Simulation summary

formula	system	theory	remark	result
the reaction CH3C(O)2CHC(CH2)O* + O* → CH3C(O)2CHC(CH)O* + OH* on Mo(110)	-	rev-vdW-DF2	-	C-H distance in the transition state (breaking bond) 1.61 Å; H-O distance in the transition state (forming bond) 1.13 Å; magnitude of the transition state's imaginary frequency (rigid slab) 930 cm-1; net Bader charge on the adsorbate in the transition state -3.26 e; zero-point correction to the forward barrier -0.13 eV
dissociation of adsorbed CHCHCHC into adsorbed CCHCHC and H on Rh(211)	-	rev-vdW-DF2	-	C-H distance in the transition state (breaking bond) 1.59 Å; magnitude of the transition state's imaginary frequency (rigid slab) 791 cm-1; net Bader charge on the adsorbate in the transition state -0.60 e; zero-point correction to the forward barrier -0.15 eV
loss of one H atom from adsorbed CH2CHCC to the Al/Ir-terminated IrAl(110) surface, leaving CHCHCC* and H*	-	rev-vdW-DF2	-	C-H distance in the transition state (breaking bond) 1.44 Å; magnitude of the transition state's imaginary frequency (rigid slab) 715 cm-1; net Bader charge on the adsorbate in the transition state -1.06 e; zero-point correction to the forward barrier -0.13 eV
the reaction CH2C(CH)C(CH2)O* → CH2C(C)C(CH2)O* + H* on Ru(10-11)	-	rev-vdW-DF2	-	C-H distance in the transition state (breaking bond) 1.52 Å; magnitude of the transition state's imaginary frequency (rigid slab) 793 cm-1; net Bader charge on the adsorbate in the transition state -1.12 e; zero-point correction to the forward barrier -0.15 eV
the reaction CH3CH2CH* → CH3CH2C* + H* on Si-terminated NiSi2(111)	-	rev-vdW-DF2	-	C-H distance in the transition state (breaking bond) 1.86 Å; magnitude of the transition state's imaginary frequency (rigid slab) 802 cm-1; net Bader charge on the adsorbate in the transition state -1.31 e; zero-point correction to the forward barrier -0.16 eV
hydrogen loss from adsorbed (CH3)3CN ((CH3)3CN* → CH3C(CH2)(CH3)N* + H*) on the Mo/Si-terminated (110) slab of tetragonal MoSi2	-	rev-vdW-DF2	-	C-H distance in the transition state (breaking bond) 1.68 Å; magnitude of the transition state's imaginary frequency (rigid slab) 721 cm-1; net Bader charge on the adsorbate in the transition state -1.77 e; zero-point correction to the forward barrier -0.15 eV
surface reaction Ru(CH3CH(CH2)CH3)Cl3(ads) → Ru(CH3C(CH2)CH3)Cl3(ads) + H(ads) on Al-terminated RuAl(100)	-	rev-vdW-DF2	the barrier may be too low, as DFT didn't follow the whole path	C-H distance in the transition state (breaking bond) 1.77 Å; magnitude of the transition state's imaginary frequency (rigid slab) 178 cm-1; net Bader charge on the adsorbate in the transition state -2.17 e; zero-point correction to the forward barrier -0.09 eV
reaction (Cp)* → cyclo[CCHCHCHCH]* + H* on Ni/Si-terminated NiSi(111) precovered with 13.0 Si per nm²	periodic surface cell of 1.16 square nanometres	rev-vdW-DF2	-	C-H distance in the transition state (breaking bond) 1.81 Å; magnitude of the transition state's imaginary frequency (rigid slab) 497 cm-1; net Bader charge on the adsorbate in the transition state -1.38 e; zero-point correction to the forward barrier -0.22 eV